Calculated properties

Q: What does rev-vdW-DF2 give for the surface reaction CCHCHCHCCHCHC_ads → CHCHCCHCHCHC_ads + C_ads over Pt(111)?
A: The breaking C–C bond length in the transition state is 2.16 Å, the absolute value of the transition-state imaginary frequency, frozen slab is 215 cm^-1, the q_ads(TS), net Bader charge is -0.44 e and the zero-point energy contribution to the forward activation barrier is -0.05 eV.

Q: What does rev-vdW-DF2 give for the reaction CH3CCH2* → CH3C* + CH2* on Al/Cu-terminated θ-CuAl2(101)?
A: The breaking C–C bond length in the transition state is 2.35 Å, the absolute value of the transition-state imaginary frequency, frozen slab is 128 cm^-1, the q_ads(TS), net Bader charge is -2.04 e and the zero-point energy contribution to the forward activation barrier is -0.09 eV.

Task: estimate the rev-vdW-DF2 result for the elementary step CCCC* → CCC* + C* on RuAl(110) with mixed Al/Ru termination.
Answer: breaking C–C bond length in the transition state 1.96 Å, absolute value of the transition-state imaginary frequency, frozen slab 458 cm^-1, q_ads(TS), net Bader charge -2.03 e and zero-point energy contribution to the forward activation barrier -0.07 eV

Task: estimate the rev-vdW-DF2 result for the reaction CHCHC* → C2H2* + C* on Rh(100).
Answer: breaking C–C bond length in the transition state 1.74 Å, absolute value of the transition-state imaginary frequency, frozen slab 332 cm^-1, q_ads(TS), net Bader charge -0.73 e and zero-point energy contribution to the forward activation barrier -0.08 eV

Task: estimate the rev-vdW-DF2 result for splitting of CH2CC* into CH2* + C2* on the mixed silicon/titanium-terminated Ti5Si3(0001) surface (remark: the program warned about an electronic state).
Answer: breaking C–C bond length in the transition state 2.09 Å, absolute value of the transition-state imaginary frequency, frozen slab 312 cm^-1, q_ads(TS), net Bader charge -2.71 e and zero-point energy contribution to the forward activation barrier -0.07 eV

Q: What does rev-vdW-DF2 give for the reaction cyclo[C(CHC)CCCHCH]* → cyclo[CCCCHCH]* + CHC* on Ru(10-15) precovered with 8.9 O per nm² (1.35 nm² cell) (remark: the layer rearranges into a higher form than its reference, and a lower one may exist; the search may have missed a lower arrangement of the layer)?
A: The breaking C–C bond length in the transition state is 2.06 Å, the absolute value of the transition-state imaginary frequency, frozen slab is 475 cm^-1, the q_ads(TS), net Bader charge is -1.28 e and the zero-point energy contribution to the forward activation barrier is -0.10 eV.

Q: What does rev-vdW-DF2 give for the splitting of surface-bound C2H6 into 2 surface-bound CH3 fragments on aluminum-terminated Ni2Al3(10-11)?
A: The breaking C–C bond length in the transition state is 2.29 Å, the absolute value of the transition-state imaginary frequency, frozen slab is 668 cm^-1, the q_ads(TS), net Bader charge is -0.44 e and the zero-point energy contribution to the forward activation barrier is -0.16 eV.